{"compound": "hydroxylated (111)-oriented MgO slab with 13.1 bridged OH groups per nm²", "system": "F atom (in CF; bonded to C) of reacted CF2 (split into CHFO (with OH from the slab, with no bond to the surface) and F (on Mg)), adsorbed at an areal density of 1.09/nm²", "method": "HSE06 ΔSCF on r2SCAN+rVV10 geometries", "remark": "its lab check passed, but had no case like this; other products may be lower; less sure, as electrons probably drifted into a level that the hole pulls down", "core-level F 1s binding energy (from the vacuum level of the adsorbate-free surface, calibrated to one measured line) [eV]": 690.95}
{"compound": "amorphous HfO2 with 6.7 OH per nm²", "system": "F atom (bonded to Ta, and to Hf of the surface; F-Ta 2.11 Å, F-surface Hf 2.18 Å) of intact adsorbed TaF5, coverage 0.84 per nm²", "method": "r2SCAN ΔSCF on r2SCAN+rVV10 geometries", "remark": "its lab check passed, but had no case like this; one small patch, and a learned potential made the glass", "core-level F 1s binding energy (from the vacuum level of the adsorbate-free surface, calibrated to one measured line) [eV]": 689.77}
{"compound": "hydroxylated bixbyite In2O3(111), with 3.4 bridging OH per nm²", "system": "F atom (bonded to In of the surface; accepting 2 H bonds from O) of reacted HF (split into F (on In) and H (on O)), coverage 0.56 per nm²", "method": "r2SCAN ΔSCF on r2SCAN+rVV10 geometries", "remark": "its lab check passed, but had no case like this; other products may be lower", "core-level F 1s binding energy (from the vacuum level of the adsorbate-free surface, calibrated to one measured line) [eV]": 687.82}
{"compound": "bare, unpassivated (110) In0.5Ga0.5As", "system": "F atom (bonded to Ga of the surface) of reacted ClF3 (split into Cl (on As and In), F (on Ga), F (on In) and F (on Ga and In)), adsorbed at an areal density of 0.69/nm²", "method": "PBEsol ΔSCF on r2SCAN+rVV10 geometries", "remark": "its lab check passed, but had no case like this; the alloy is an ordered stand-in; other products may be lower", "core-level F 1s binding energy (from the vacuum level of the adsorbate-free surface, calibrated to one measured line) [eV]": 688.37}
{"compound": "(0001) surface of β-Si3N4 with OH and NH coverages of 6.0 and 6.0 nm⁻²", "system": "F atom (bonded to Mo; accepting 2 H bonds from N) of intact adsorbed MoF6, adsorbed at an areal density of 0.67/nm²", "method": "PBEsol ΔSCF on r2SCAN+rVV10 geometries", "remark": "its lab check passed, but had no case like this; the surface is metastable, as it has a lower form; a bond of the surface opens; less sure, as electrons probably drifted into a level that the hole pulls down", "core-level F 1s binding energy (from the vacuum level of the adsorbate-free surface, calibrated to one measured line) [eV]": 689.63}
{"compound": "Ge(100)-(2×1), with one H on each dimer atom", "system": "F atom (in HF, which has no bond to the surface; bonded to H; donating an H bond to F) of reacted F2 (split into HF (with H from the slab, with no bond to the surface) and F (on Ge)), coverage 0.78 per nm²", "method": "r2SCAN ΔSCF on r2SCAN+rVV10 geometries", "remark": "other products may be lower", "core-level F 1s binding energy (from the vacuum level of the adsorbate-free surface, calibrated to one measured line) [eV]": 690.65}
{"compound": "hexagonal La2O3 with a bare (0001) surface", "system": "F atom (in F5Mo; bonded to Mo, and to 2 La of the surface; F-Mo 1.93 Å, F-surface La 2.84 to 2.87 Å; one of 2 alike) of reacted MoF6 (split into F5MoO (with O from the slab, on La) and F (on La)), adsorbed at an areal density of 0.83/nm²", "method": "HSE06 ΔSCF on r2SCAN+rVV10 geometries", "remark": "its lab check passed, but had no case like this; other products may be lower; a little less sure, as it converged slowly", "core-level F 1s binding energy (from the vacuum level of the adsorbate-free surface, calibrated to one measured line) [eV]": 690.97}
{"compound": "clean Al(111)", "system": "F atom (bonded to W; F-W 1.84 Å; one of 2 alike) of intact adsorbed WF6, adsorbed at an areal density of 0.91/nm²", "method": "r2SCAN ΔSCF on r2SCAN+rVV10 geometries", "remark": "its lab check passed, but had no case like this; partly dissociated, with a bond stretched by over 18%; at best metastable, as a reacted form is lower", "core-level F 1s binding energy (from the Fermi level, calibrated to one measured line) [eV]": 684.36}